Computed values

Formula  Case  Functional  Remark  Result
a-Si3N4 with 4.3 NH2/nm² and 4.3 NH/nm²  reaction Ru(tmm)(CO)3 → Ru(tmm)(CO)2* + CO (Ru(tmm)(CO)3 = tricarbonyl(trimethylenemethane)ruthenium) at a full inhibitor layer of dichlorodimethylsilane (bound by SiMe2Cl2 + H* → SiC2H6Cl* + HCl; 2.6 per nm²), less one molecule per cell,, 10 Pa gas pressure, 1.16 nm² cell  transition-state theory on HSE06-D3(BJ)//r2SCAN+rVV10  not checked against measurements; an unconfirmed saddle; its edge-sharing tetrahedra may be unusually reactive; one patch of a glass that a learned potential made; the slab has a lower form; with estimated vibrations  Arrhenius activation energy of the reaction from the adsorbed state at 250 °C 1.83 eV; log10 of the rate constant from the adsorbed state in s⁻¹ at 250 °C -4.2; log10 of the rate constant of the reverse reaction in s⁻¹ at 250 °C 7.1; log10 of the reactive sticking probability at 250 °C -16.9
amorphous SiO2 with 4.1 OH per nm²  reaction O-H* + Ru(EtCp)2 → O-Ru(EtCp)* + EtCpH (Ru(EtCp)2 = bis(ethylcyclopentadienyl)ruthenium) at a full inhibitor layer of (dimethylamino)trimethylsilane (bound by SiMe3(NMe2) + H* → SiC3H9* + C2H7N; 2.8 per nm²), 1.45 nm² cell, gas at 10 Pa  transition-state theory on r2SCAN+rVV10  not checked against measurements; a higher saddle may lie on the way; an unconfirmed saddle; one patch of a glass that a learned potential made; the slab has a lower form; with estimated vibrations  Arrhenius activation energy of the reaction from the adsorbed state at 250 °C 4.12 eV; log10 of the prefactor of the reaction from the adsorbed state in s⁻¹ at 250 °C 11.1; log10 of the rate constant from the adsorbed state in s⁻¹ at 250 °C -28.6; log10 of the rate constant of the reverse reaction in s⁻¹ at 250 °C 5.5; log10 of the reactive sticking probability at 250 °C -41.7
clean tungsten (110) surface  reaction HfCl4 → HfCl3* + Cl* at a full inhibitor layer of diethyl sulfide (bound by Et2S → C2H5S* + C2H5*; 2.7 per nm²), 10 Pa gas pressure, 1.48 nm² cell  transition-state theory on r2SCAN+rVV10  not checked against measurements; from a constrained structure, not a true saddle; the top may be a constrained point on the way into the layer; with estimated vibrations  Arrhenius activation energy of the reaction from the adsorbed state at 250 °C 0.68 eV; log10 of the prefactor of the reaction from the adsorbed state in s⁻¹ at 250 °C 12.1; log10 of the rate constant from the adsorbed state in s⁻¹ at 250 °C 5.5; log10 of the rate constant of the reverse reaction in s⁻¹ at 250 °C 1.7; log10 of the forward turnover frequency in s⁻¹ at 250 °C, neglecting the reverse reaction -3.0
bare amorphous HfO2 surface  reaction Hf(NMe2)4 → Hf(NMe2)3* + NMe2* (Hf(NMe2)4 = tetrakis(dimethylamido)hafnium), 10 Pa gas pressure, 1.19 nm² cell  transition-state theory on r2SCAN+rVV10  this method missed its lab check on sticking probabilities; one patch of a glass that a learned potential made; other bonds change too; the adsorbed molecule has a nearly broken bond  Arrhenius activation energy of the reaction from the adsorbed state at 250 °C 0.41 eV; log10 of the prefactor of the reaction from the adsorbed state in s⁻¹ at 250 °C 13.4; log10 of the rate constant from the adsorbed state in s⁻¹ at 250 °C 9.5
clean copper (111) surface  reaction RuO4 → RuO3* + O* at a full inhibitor layer of pyridine (bound by pyridine → C5H4N* + ½ H2; 4.7 per nm²), less one molecule per cell,, 10 Pa gas pressure, 1.48 nm² cell  transition-state theory on r2SCAN+rVV10  not checked against measurements; with estimated vibrations  Arrhenius activation energy of the reaction from the adsorbed state at 250 °C 0.39 eV; log10 of the prefactor of the reaction from the adsorbed state in s⁻¹ at 250 °C 13.2; log10 of the rate constant from the adsorbed state in s⁻¹ at 250 °C 9.5; log10 of the rate constant of the reverse reaction in s⁻¹ at 250 °C 10.4; log10 of the forward turnover frequency in s⁻¹ at 250 °C, neglecting the reverse reaction 4.3
amorphous Al2O3 with 7.2 OH/nm²  reaction O-H* + SiMe3(OMe) → O-SiMe3* + MeOH (SiMe3(OMe) = methoxytrimethylsilane), 10 Pa gas pressure, 1.11 nm² cell  transition-state theory on optB88-vdW//r2SCAN+rVV10  r2SCAN+rVV10 missed its lab check on sticking probabilities; crowded by its periodic images; one patch of a glass that a learned potential made; the slab has a lower form  Arrhenius activation energy of the reaction from the adsorbed state at 250 °C 1.31 eV; log10 of the rate constant from the adsorbed state in s⁻¹ at 250 °C 0.0; log10 of the rate constant of the reverse reaction in s⁻¹ at 250 °C 6.5; log10 of the reactive sticking probability at 250 °C -8.0
H/Si(100)-(2×1) at one H per dimer atom  reaction Ru(dmbd)(CO)3 → Ru(dmbd)(CO)2* + CO (Ru(dmbd)(CO)3 = tricarbonyl(2,3-dimethylbutadiene)ruthenium), 10 Pa gas pressure, 1.18 nm² cell  transition-state theory on HSE06-D3(BJ)//r2SCAN+rVV10  r2SCAN+rVV10 missed its lab check on sticking probabilities; with estimated vibrations  Arrhenius activation energy of the reaction from the adsorbed state at 250 °C 1.62 eV; log10 of the rate constant from the adsorbed state in s⁻¹ at 250 °C -1.7; log10 of the rate constant of the reverse reaction in s⁻¹ at 250 °C 3.2; log10 of the reactive sticking probability at 250 °C -14.0
hydroxylated m-ZrO2(-111) surface (4.5 bridging OH/nm²)  reaction O-[C3H9Si]* + HfCl4 → O-HfCl3* + [C3H9Si]Cl at a full inhibitor layer of (dimethylamino)trimethylsilane (bound by SiMe3(NMe2) + H* → SiC3H9* + C2H7N; 3.0 per nm²), 10 Pa gas pressure, 1.33 nm² cell  transition-state theory on optB88-vdW//r2SCAN+rVV10  not checked against measurements; from a constrained structure, not a true saddle; the top may be a constrained point on the way into the layer; with estimated vibrations  Arrhenius activation energy of the reaction from the adsorbed state at 250 °C 0.99 eV; log10 of the rate constant from the adsorbed state in s⁻¹ at 250 °C 3.1; log10 of the rate constant of the reverse reaction in s⁻¹ at 250 °C 3.4; log10 of the reactive sticking probability at 250 °C -10.0
ruthenium (0001) surface with an ordered (2×2) oxygen adlayer in hcp hollows at 1/4 monolayer coverage  reaction HfCl4 → HfCl3* + Cl*, 10 Pa gas pressure, 1.01 nm² cell  transition-state theory on optB88-vdW//r2SCAN+rVV10  r2SCAN+rVV10 missed its lab check on sticking probabilities  Arrhenius activation energy of the reaction from the adsorbed state at 250 °C 0.43 eV; log10 of the rate constant from the adsorbed state in s⁻¹ at 250 °C 8.6; log10 of the rate constant of the reverse reaction in s⁻¹ at 250 °C 9.5; log10 of the forward turnover frequency in s⁻¹ at 250 °C, neglecting the reverse reaction 4.1
bare TiN(100)  reaction Ru(tmm)(CO)3 → Ru(tmm)(CO)2* + CO* (Ru(tmm)(CO)3 = tricarbonyl(trimethylenemethane)ruthenium) at a full inhibitor layer of pivalic acid (bound by tBuCOOH → C5H9O2* + ½ H2; 3.9 per nm²), less one molecule per cell,, 1.78 nm² cell, gas at 10 Pa  transition-state theory on r2SCAN+rVV10  not checked against measurements; from a constrained structure, not a true saddle; with estimated vibrations  Arrhenius activation energy of the reaction from the adsorbed state at 250 °C 2.19 eV; log10 of the prefactor of the reaction from the adsorbed state in s⁻¹ at 250 °C 11.3; log10 of the rate constant from the adsorbed state in s⁻¹ at 250 °C -9.8; log10 of the rate constant of the reverse reaction in s⁻¹ at 250 °C 10.0; log10 of the forward turnover frequency in s⁻¹ at 250 °C, neglecting the reverse reaction -19.9
clean NiSi(010) facet (space group No. 62 in the Pnma setting, shortest lattice vector b)  reaction MoCl5 → MoCl4* + Cl* at a full inhibitor layer of aniline (bound by aniline → C6H6N* + H*; 2.7 per nm²), 10 Pa gas pressure, 1.13 nm² cell  transition-state theory on r2SCAN+rVV10  not checked against measurements; an unconfirmed saddle; the slab has a lower form; with estimated vibrations  Arrhenius activation energy of the reaction from the adsorbed state at 400 °C 0.42 eV; log10 of the prefactor of the reaction from the adsorbed state in s⁻¹ at 400 °C 13.2; log10 of the rate constant from the adsorbed state in s⁻¹ at 400 °C 10.1; log10 of the rate constant of the reverse reaction in s⁻¹ at 400 °C 9.9; log10 of the forward turnover frequency in s⁻¹ at 400 °C, neglecting the reverse reaction 4.1
amorphous TiO2 with 4.1 OH/nm²  reaction O-H* + Ru(PhEt)(Et-chd) → O-Ru(PhEt)(Et-chd·H)* (Ru(PhEt)(Et-chd) = (1-ethyl-1,4-cyclohexadiene)(ethylbenzene)ruthenium), 10 Pa gas pressure, 1.46 nm² cell  transition-state theory on HSE06-D3(BJ)//r2SCAN+rVV10  r2SCAN+rVV10 missed its lab check on sticking probabilities; a higher saddle may lie on the way; a lower path may exist; crowded by its periodic images; one patch of a glass that a learned potential made; the saddle covers only part of the step  Arrhenius activation energy of the reaction from the adsorbed state at 250 °C 0.83 eV; log10 of the rate constant from the adsorbed state in s⁻¹ at 250 °C 3.9; log10 of the forward turnover frequency in s⁻¹ at 250 °C, neglecting the reverse reaction 3.6